DFT results

compound & symmetry & method & tensile modulus [GPa] \\
\hline
AgCuHgSnSe4 & I-4, No. 82 & r2SCAN+rVV10 & 41 \\
Bi10Te3 & R-3m, No. 166 & r2SCAN meta-GGA & 38 \\